First-principles data

Task: estimate the transition-state theory on HSE06-D3(BJ)//r2SCAN+rVV10 with a ωB97M-V cluster correction result for the reaction O-GeF3* + H2O → O-GeF2(OH)* + HF (co-reactant's ligand exchange; following O-H* + GeF4 → O-GeF3* + HF; the grafted Ge is bonded to one O of the surface) on (101) face of α-cristobalite (SiO₂) bearing 4.9 single silanols (≡Si–OH) per square nanometre (periodic cell with a 1.63 nm² cross section) (remark: r2SCAN+rVV10 missed its lab check on barriers; a higher saddle may lie on the way; the products lie above the transition state).
Answer: log10 of the rate of crossing the barrier in s⁻¹ (from the gas at 1 Torr, per free site, 100 °C) 3.9, log10 of the rate of crossing the barrier in s⁻¹ (from the gas at 1 Torr, per free site, 200 °C) 3.1, log10 of the rate of crossing the barrier in s⁻¹ (from the gas at 1 Torr, per free site, 300 °C) 2.6, log10 of the rate of crossing the barrier in s⁻¹ (from the gas at 1 Torr, per free site, 400 °C) 2.2, log10 of the rate constant of crossing the barrier in s⁻¹ (from the adsorbed state, 100 °C) 7.1 and log10 of the rate constant of crossing the barrier in s⁻¹ (from the adsorbed state, 200 °C) 8.1

Q: What does transition-state theory on HSE06-D3(BJ)//r2SCAN+rVV10 give for the reaction Ge2H6(g) → Ge2H5* + H* (dissociative adsorption) at the two atoms of the upper terrace's last dimer (bare Si and bare Si) on clean Si(001)-2x1, rebonded SB-stepped (4.73 nm² slab cell) (remark: r2SCAN+rVV10 missed its lab check on barriers; the steps were kept buckled, though a level form with spins is lower in some methods)?
A: The log10 of the rate of crossing the barrier in s⁻¹ (from the gas at 1 Torr, per free site, 400 °C) is 4.3, the log10 of the rate of crossing the barrier in s⁻¹ (from the gas at 1 Torr, per free site, 600 °C) is 3.7, the log10 of the rate of crossing the barrier in s⁻¹ (from the gas at 1 Torr, per free site, 800 °C) is 3.3, the log10 of the rate of crossing the barrier in s⁻¹ (from the gas at 1 Torr, per free site, 1000 °C) is 3.1, the log10 of the rate constant of crossing the barrier in s⁻¹ (from the adsorbed state, 400 °C) is 8.3 and the log10 of the rate constant of crossing the barrier in s⁻¹ (from the adsorbed state, 600 °C) is 9.2.